DFT results

At the rev-vdW-DF2 level, an ordered monolayer of the carboxylic acid C9H18O2 (R-COOH → RCOO* + ½ H2, R = octyl) on clean Co(0001) (grafting density 3.81 molecules/nm², 1 per simulation cell) (remark: this kind of calculation missed its lab check) shows a monolayer thickness (from the uncoated surface's top atom to the molecules', not counting H) of 9.7 Å.
At the rev-vdW-DF2 level, an ordered monolayer of the thiol C11H24OS (R-SH → RS* + ½ H2, R = 11-hydroxyundecyl) on clean Ru(0001) (grafting density 3.97 molecules/nm², 1 per simulation cell) (remark: this kind of calculation missed its lab check) shows a monolayer thickness (from the uncoated surface's top atom to the molecules', not counting H) of 12.3 Å.
According to rev-vdW-DF2, an ordered monolayer of the carboxylic acid C12H24O2 (R-COOH → RCOO* + ½ H2, R = undecyl) on clean Cu(100) (grafting density 5.26 molecules/nm², 2 per simulation cell) (remark: this kind of calculation missed its lab check) has a monolayer thickness (from the uncoated surface's top atom to the molecules', not counting H) of 15.1 Å.
According to rev-vdW-DF2, an ordered monolayer of the silanetriol C11H26O3Si (O-H* + R-Si(OH)3 → O-Si(OH)2R* + H2O, R = undecyl) on (101)-oriented α-cristobalite SiO2 with 4.9 × 10¹⁴ single ≡Si-OH groups per cm² (grafting density 4.9 molecules/nm², 2 per simulation cell) (remark: this kind of calculation missed its lab check; the silanes aren't cross-linked) has a monolayer thickness (from the uncoated surface's top atom to the molecules', not counting H) of 14.1 Å.
According to rev-vdW-DF2, an ordered monolayer of the thiol C12H26S (R-SH → RS* + ½ H2, R = dodecyl) on bare Ta(110) (4.35 molecules per nm², 1 per cell) (remark: this kind of calculation missed its lab check) has a monolayer thickness (from the uncoated surface's top atom to the molecules', not counting H) of 14.4 Å.
At the rev-vdW-DF2 level, an ordered monolayer of the sulfonic acid C4H10O3S (R-SO3H → RSO3* + ½ H2, R = butyl) on bare W(110) (4.72 molecules per nm², 1 per cell) (remark: this kind of calculation missed its lab check) shows a monolayer thickness (from the uncoated surface's top atom to the molecules', not counting H) of 7.1 Å.
At the rev-vdW-DF2 level, an ordered monolayer of the alcohol C12H26O (R-OH → RO* + ½ H2, R = dodecyl) on clean Mo(110) (grafting density 4.09 molecules/nm², 2 per simulation cell) (remark: this kind of calculation missed its lab check) shows a monolayer thickness (from the uncoated surface's top atom to the molecules', not counting H) of 12.7 Å.
According to rev-vdW-DF2, an ordered monolayer of the thiol C7H8S (R-SH → RS* + H*, R = benzyl, H* on a surface anion) on bare monoclinic HfO2(-111) (4.58 molecules per nm², 2 per cell) (remark: this kind of calculation missed its lab check; protons moved, so the layer isn't quite the equation's product) has a monolayer thickness (from the uncoated surface's top atom to the molecules', not counting H) of 6.3 Å.
According to rev-vdW-DF2, an ordered monolayer of the amine C8H19N (R-NH2 → RNH2*, R = octyl) on clean Cu2O(111) surface (grafting density 4.84 molecules/nm², 3 per simulation cell) (remark: this kind of calculation missed its lab check; a non-stoichiometric surface may be more stable; not every molecule is bonded to the surface; includes a rearrangement of the surface) has a monolayer thickness (from the uncoated surface's top atom to the molecules', not counting H) of 10.0 Å.
According to rev-vdW-DF2, an ordered monolayer of the sulfonic acid C8H18O3S (R-SO3H → RSO3* + H*, R = octyl, H* on a surface anion) on pristine (101) face of TiO2 in the anatase structure (grafting density 3.45 molecules/nm², 2 per simulation cell) (remark: this kind of calculation missed its lab check) has a monolayer thickness (from the uncoated surface's top atom to the molecules', not counting H) of 8.9 Å.